* Co1 Zn1 (No. 187), (0001) in-plane biaxial strain of +2.25%: CHGNet 0.3.0 (machine-learned potential) energy relative to the unstrained cell 8.147 meV/atom, mean in-plane stress, positive in tension 4.293 GPa
* GdScO3 (P3m1), on the lattice of GdLuO3: PBEsol (remark: doubtful) hole mass (harmonic mean over directions) 0.989 m_e
* rutile titanium dioxide (No. 136), +3% uniaxial strain parallel to [001]: PBEsol energy relative to the unstrained cell 10.37 meV/atom, uniaxial stress, positive in tension 10.56 GPa
* Al1 As4 Ga6 P3 (No. 160), (0001) in-plane biaxial strain of +1%: PBEsol hole mass (harmonic mean over directions) 0.153 m_e, energy relative to the unstrained cell 2.130 meV/atom, mean in-plane stress, positive in tension 1.666 GPa
* ordered Sb2Se1.5Te1.5 (No. 12), pressurized to 3 GPa: PBE+D3(BJ) longest distance from Te to its first shell of neighbours 3.039 Å, change in volume -6.166 %
* NaAsSSe (R3m), on the lattice of NaSbSSe: PBE mean distance to the nearest neighbour 2.801 Å, mean distance from the As site to its 6 nearest neighbours 2.753 Å
* cesium bromide (CsBr) (No. 221), constrained to the TlBr lattice: PET-MAD-S 1.6 (machine-learned potential) bulk modulus 42 GPa; vs expt.: unstrained CsBr (phase not stated): bulk modulus = 15.8 GPa (298 K, adiabatic, from single-crystal elastic constants, ultrasonic)
* monoclinic AlGaO3 (No. 12): PBEsol mean distance from the Al site to its 6 nearest neighbours 1.929 Å
* titanium orthosilicate (TiSiO4) (No. 3), -3.6% uniaxial strain parallel to [010]: PBEsol+U (remark: doubtful) mean electron mass 2.01 m_e
* Fe2 Pd1 (No. 187): PBEsol (remark: doubtful) volume 13 Å³/atom
* ordered Ga0.6Al0.4As (No. 119): PBE hole mass (harmonic mean over directions) 0.118 m_e
* Hf1 Nb1 O6 Pb2 (No. 123): PBEsol volume 14 Å³/atom